{"formula": "BaSrH4", "sg": "Pmc21", "case": "element: H, temperature: 600, vacancies: 2", "xc": "PET-MAD, by classical dynamics", "remark": "the mean slope of a curved Arrhenius plot", "activation energy of H's diffusion with 2% of its sites empty, in dynamics under a universal potential [eV]": 0.44}